| crystal | symmetry | theory | result | experiment |
|---|---|---|---|---|
| infinite-layer SrFeO<sub>2</sub> | - | r²SCAN+rVV10 | density 5.37 g/cm³; energy above competing phases 72 meV/atom; cohesive energy 5.43 eV/atom | - |
| Ca<sub>2</sub>Nb<sub>2</sub>O<sub>7</sub> | P2<sub>1</sub> | r²SCAN+rVV10 | density 4.54 g/cm³; energy above competing phases -20 meV/atom; cohesive energy 6.70 eV/atom | density = 4.39 g/cm³ |
| As<sub>2</sub>Te<sub>2</sub>IBr | P3m1 | r²SCAN, of the electrons alone, at long wavelengths | birefringence 1.164; refractive index 3.784 | - |
| YRh2Si2 | I4/mmm | r2SCAN | density 7.17 g/cm³; energy above competing phases -101 meV/atom; cohesive energy 6.06 eV/atom; states at Fermi level 0.45 per eV per atom | - |
| CsRh<sub>2</sub>As<sub>2</sub> | I4/mmm | r2SCAN | phonon-limited resistivity at 300 K along the best direction in r2SCAN 16.22 μΩ cm; ratio of the highest to the lowest resistivity by direction in r2SCAN 8.68; phonon-limited resistivity at 77 K by Ziman's formula in r2SCAN 3.72 μΩ cm; rise of the phonon-limited resistivity with temperature at 300 K in r2SCAN 0.36 % per K; Drude lifetime of the electrons at 300 K in r2SCAN 19.8 fs; plasma energy in r2SCAN 3.27 eV | - |
| SbO(PO<sub>4</sub>) | C2/c | r²SCAN+rVV10 | net magnetic moment 0.00 μB per atom | - |
| LiCaAlN2 | P21/c | HSE06 | computed band gap 4.02 eV | - |
| ZnGa2TiN4 | Pc | r2SCAN | lattice thermal conductivity in its best direction at 300 K by the Boltzmann equation in r2SCAN 56.91 W/(m K); free path beyond which half of the heat is carried at 300 K by the Boltzmann equation in r2SCAN 349.5 nm; mean lattice thermal conductivity with one isotope of each element at 300 K by the Boltzmann equation in r2SCAN 56.77 W/(m K); share of the heat-carrying phonons' scattering that is by four-phonon collisions at 300 K by the Boltzmann equation in r2SCAN 4 % | - |
| NbRh<sub>2</sub>B<sub>2</sub> | P4/mbm | r2SCAN | formation energy -0.12 eV per atom | - |
| Zr3N | P63/mmc | r2SCAN | volume 18.2 Å³ per atom | - |
| Pb<sub>2</sub>SnCl<sub>6</sub> | Pnma | r²SCAN+rVV10 | volume 25.8 Å³ per atom | - |
| Na<sub>2</sub>PtS<sub>2</sub> | Cmc2<sub>1</sub> | HSE06 | net magnetic moment 0.00 μB per atom | - |
| Pb<sub>3</sub>Bi<sub>2</sub>O<sub>3</sub> | P2<sub>1</sub>/m | HSE06 with spin-orbit coupling | band gap by HSE06 with spin-orbit coupling 0.43 eV; topological band gap by HSE06 0.43 eV | - |
| (HF)3(NF3) | R3 | r²SCAN+rVV10 | formation energy -1.19 eV per atom | - |
| La2AcTaO7 | Cmcm | r2SCAN | density 7.81 g/cm³; cohesive energy 7.21 eV/atom | - |
| GaAsCl | P-3m1 | r²SCAN+rVV10 | computed excess of a free layer's least direct gap over its band gap 0.00 eV; depth of a free layer's highest filled level below the vacuum's 6.94 eV; step in the vacuum level across a free layer 0.00 eV; computed excess of a free layer's band gap over the crystal's 0.02 eV; net moment of a free layer 0 μB per nm² | - |
| NbSBr | R3m | r²SCAN+D4 | mean electron effective mass 0.89 electron masses | - |
| Ru<sub>2</sub>InGa<sub>3</sub> | C2 | r2SCAN | density 9.61 g/cm³; energy above competing phases 113 meV/atom; cohesive energy 4.19 eV/atom | - |
| Zn<sub>2</sub>In(BO<sub>3</sub>)Cl<sub>2</sub> | R32 | r2SCAN | volume 21.0 Å³ per atom | - |
| Mg<sub>2</sub>TaN<sub>3</sub> | Cc | r2SCAN | formation energy -1.31 eV per atom | - |
| CaHf2TaHg2 | P4/mmm | PBEsol with the coupling to phonons | Sommerfeld coefficient γ 17.64 mJ/(mol K²) | - |
| Cs<sub>2</sub>Hg<sub>3</sub>PbBi<sub>4</sub> | P4mm | r²SCAN+rVV10 | density 8.56 g/cm³; cohesive energy 1.82 eV/atom; states at Fermi level 0.615 per eV per atom | - |
| CsPb<sub>2</sub>ClF<sub>4</sub> | R-3m | r²SCAN+rVV10 | lowest optical vibration at Γ 41 cm⁻¹; highest vibration at Γ, with the longitudinal shift 441 cm⁻¹; mean frequency of the polar vibrations 116 cm⁻¹ | - |
| Mg<sub>3</sub>Ag<sub>12</sub>Cd<sub>3</sub>Al<sub>2</sub> | R32 | r²SCAN, for the best-conducting or the mean polarisation | energy of the lowest plasmon for the best-conducting or the mean polarisation 8.07 eV | - |